Calculated properties

| crystal | space group | system | method | result |
|---|---|---|---|---|
| InHg2AgS4 | Pmn2_1 | - | r2SCANh+SOC | calculated smallest direct gap 0.930 eV |
| Cu2MgI4 | I-42m | - | hybrid DFT (HSE06) | calculated smallest direct gap 3.322 eV; G_Hill 9.17 GPa; E_Hill 23.51 GPa; c11 25.81 GPa; c12 15.01 GPa; c13 14.01 GPa |
| Ga5InAsSb5 | P3m1 | uniaxial strain ε = -1.2% along [0001] | r2SCAN+D3(BJ) | calculated smallest direct gap 0.280 eV |
| CaLi2PH | Cmcm | cell parameters taken from Li2SrPH | DFT (PBEsol) | calculated smallest direct gap 1.368 eV |
| CdMgLi2N2 | R3m | cell parameters taken from Li2MgZnN2 | hybrid DFT (HSE06) | calculated smallest direct gap 2.065 eV; harmonic mean of the directional hole effective masses 0.640 m_e |
| Sb2Te3 | I41md | on the lattice of In2Te3 | hybrid DFT (HSE06) | calculated smallest direct gap 0.658 eV |
| SrB2PbO6 | R-3 | (0001) plane strained biaxially by +3% | hybrid DFT (HSE06) | calculated smallest direct gap 4.127 eV; strain-induced change in total energy 14.00 meV/atom; average of the two in-plane principal stresses (tension taken as positive) 6.077 GPa |
| C11H20N2O3 | P1 | - | DFT (LDA) | calculated smallest direct gap 4.680 eV |
| AlBiO3 | R-3c | - | WC | calculated smallest direct gap 2.678 eV |
| 2H-BaNiO3 | P63/mmc | +2% biaxial strain in the (0001) plane | hybrid DFT (HSE06) | calculated smallest direct gap 3.218 eV; harmonic mean of the directional hole effective masses 5.065 m_e; average of the two in-plane principal stresses (tension taken as positive) 4.013 GPa |
| GeSi2 | P-3m1 | - | r2SCANh | calculated smallest direct gap 1.314 eV |
| rock-salt MgS | Fm-3m | - | GW (G0W0 from PBE) | calculated smallest direct gap 5.196 eV |